Computed values

Crystal & Space group & System & measured & Theory & Remark & Result \\
\hline
rhombohedral La$_{2}$CoSn & R3m, no. 160 & - & - & HSE06 hybrid DFT & - & lowest ω$_{opt}$(Γ) (< 0 if imaginary) 100.9 1/cm \\
AgCuBr6 & R-3 & - & - & DFT-LDA & - & lowest ω$_{opt}$(Γ) (< 0 if imaginary) 33.13 1/cm \\
Y2BiSbTe6 & Pm & - & - & DFT (PBEsol) & - & lowest ω$_{opt}$(Γ) (< 0 if imaginary) 34.84 1/cm \\
tetradymite-type Bi$_{2}$Se$_{2}$Te & - & (0001) plane strained biaxially by +1.5% & - & PET-OMat-S+D3(BJ) (machine-learned potential) & - & lowest ω$_{opt}$(Γ) (< 0 if imaginary) 42.93 1/cm \\
tetragonal sodium bismuth sulfide (NaBiS$_{2}$) & I4$_{1}$/amd, no. 141 & - & - & DFT (PBEsol) & - & lowest ω$_{opt}$(Γ) (< 0 if imaginary) -49.82 1/cm \\
rhombohedral Ba$_{4}$SrTe$_{5}$ & R-3m, no. 166 & +2.4% strain applied along the [0001] axis & - & DFT (PBEsol) & - & lowest ω$_{opt}$(Γ) (< 0 if imaginary) 34.87 1/cm \\
HfZr4S3Se7 & P3m1 & +2% uniaxial strain along [11-20] & - & r²SCAN+D3(BJ) & - & lowest ω$_{opt}$(Γ) (< 0 if imaginary) 13.11 1/cm \\
rhombohedral HfV$_{2}$C$_{2}$ & R-3m, no. 166 & - & - & HSE06 hybrid DFT & - & lowest ω$_{opt}$(Γ) (< 0 if imaginary) 137.3 1/cm \\
trigonal GaIn$_{3}$As$_{4}$ & P-3m1, no. 164 & - & - & DFT (PBEsol) & - & lowest ω$_{opt}$(Γ) (< 0 if imaginary) 42.01 1/cm \\
trigonal Hf$_{3}$PtSe$_{8}$ & P-3m1, no. 164 & (0001) plane strained biaxially by -1.6% & - & HSE06+D3(BJ) & - & lowest ω$_{opt}$(Γ) (< 0 if imaginary) 20.48 1/cm \\
C2H3AgClN & P21/m & at 6 GPa & - & PET-OMat-S+D3(BJ) (machine-learned potential) & - & lowest ω$_{opt}$(Γ) (< 0 if imaginary) 53.37 1/cm \\
orthorhombic CsAuMgTe$_{2}$ & Cmme, no. 67 & biaxially strained by +3% in the (010) plane, cell otherwise fixed & - & r2SCAN meta-GGA & - & lowest ω$_{opt}$(Γ) (< 0 if imaginary) 11.16 1/cm \\
ZrW3Ge2 & I4mm & - & - & DFT (PBEsol) & - & lowest ω$_{opt}$(Γ) (< 0 if imaginary) 95.38 1/cm \\
trigonal SrMgZn$_{2}$Ga$_{2}$ & P-3m1, no. 164 & - & - & HSE06 hybrid DFT & - & lowest ω$_{opt}$(Γ) (< 0 if imaginary) 50.10 1/cm \\
trigonal Co$_{2}$Al$_{2}$Si & P-3m1, no. 164 & -2% strain applied along the [0001] axis & - & HSE06 hybrid DFT & - & lowest ω$_{opt}$(Γ) (< 0 if imaginary) 247.6 1/cm \\
rhombohedral V$_{2}$WB$_{6}$ & R-3m, no. 166 & - & - & DFT (PBEsol) & - & lowest ω$_{opt}$(Γ) (< 0 if imaginary) 199.1 1/cm \\
monoclinic RbPBr$_{6}$ & C2/m, no. 12 & (001) plane strained biaxially by +1.5% & - & DFT-LDA & - & lowest ω$_{opt}$(Γ) (< 0 if imaginary) 14.59 1/cm \\
MgHfIrTl & F-43m & - & - & DFT-LDA & - & lowest ω$_{opt}$(Γ) (< 0 if imaginary) 126.0 1/cm \\
2H-tantalum disulfide & - & (0001) plane strained biaxially by -1.5% & - & HSE06+D3(BJ) & - & lowest ω$_{opt}$(Γ) (< 0 if imaginary) 35.93 1/cm \\
Cd2InN & R-3m & - & - & SevenNet-l3i5 (machine-learned potential) & - & lowest ω$_{opt}$(Γ) (< 0 if imaginary) 41.22 1/cm \\
anti-Ruddlesden–Popper Ca$_{4}$Bi$_{2}$O & - & - & - & r2SCAN meta-GGA & - & lowest ω$_{opt}$(Γ) (< 0 if imaginary) 54.65 1/cm \\
Heusler Co$_{2}$MnGa & - & +4.5% strain applied along the [111] axis & - & r2SCAN meta-GGA & - & lowest ω$_{opt}$(Γ) (< 0 if imaginary) 187.3 1/cm \\
CoPt3O6 & Cmmm & at 2 GPa & - & DFT (PBEsol) & not the ground state & lowest ω$_{opt}$(Γ) (< 0 if imaginary) 112.2 1/cm \\
tetragonal NbPt & P4/nmm, no. 129 & - & - & HSE06 hybrid DFT & - & lowest ω$_{opt}$(Γ) (< 0 if imaginary) 71.15 1/cm \\
CuInTe2 & I-42d & - & thermal conductivity = 4.9 W/(m K) (chalcopyrite, 300 K) & DFT (PBEsol) & - & lowest ω$_{opt}$(Γ) (< 0 if imaginary) 48.08 1/cm; lattice thermal conductivity at 300 K, averaged over x, y and z 8.514 W/m-K; lattice thermal conductivity perpendicular to the c axis at 300 K 8.636 W/m-K; orientation-averaged phonon thermal conductivity at 300 K for isotopically pure material 8.640 W/m-K \\
trigonal silicon carbide (SiC) & P3m1, no. 156 & (11-20) plane strained biaxially by -1.5% & - & r2SCAN meta-GGA & - & lowest ω$_{opt}$(Γ) (< 0 if imaginary) 171.5 1/cm \\
Li2CdSnBr6 & R3 & -1.5% biaxial strain in the (10-10) plane & - & DFT (PBEsol) & - & lowest ω$_{opt}$(Γ) (< 0 if imaginary) 51.64 1/cm \\
tetragonal Ga$_{2}$AlNP$_{2}$ & I-4m2, no. 119 & - & - & PET-OMAD-S+D3(BJ) (machine-learned potential) & - & lowest ω$_{opt}$(Γ) (< 0 if imaginary) 104.8 1/cm; lattice thermal conductivity at 300 K, averaged over x, y and z 27.29 W/m-K; lattice thermal conductivity perpendicular to the c axis at 300 K 30.32 W/m-K; orientation-averaged phonon thermal conductivity at 300 K for isotopically pure material 27.82 W/m-K \\
rhombohedral InGeTe$_{2}$ & R-3m, no. 166 & ε = +1% along [1-100], all other strain components zero & - & DFT-LDA & - & lowest ω$_{opt}$(Γ) (< 0 if imaginary) 50.50 1/cm \\
trigonal ZnHfN$_{2}$ & P3m1, no. 156 & - & - & DFT (PBEsol) & - & lowest ω$_{opt}$(Γ) (< 0 if imaginary) 92.10 1/cm; lattice thermal conductivity at 300 K, averaged over x, y and z 10.32 W/m-K; lattice thermal conductivity perpendicular to the c axis at 300 K 11.15 W/m-K; κ$_{L}$,c(300 K) 8.662 W/m-K; orientation-averaged phonon thermal conductivity at 300 K for isotopically pure material 10.48 W/m-K \\
Au2WS4 & I-42m & - & - & DFT-LDA & - & lowest ω$_{opt}$(Γ) (< 0 if imaginary) 42.12 1/cm \\
alpha-O & C2/m & at 3 GPa & - & HSE06+D3 & - & lowest ω$_{opt}$(Γ) (< 0 if imaginary) 43.16 1/cm \\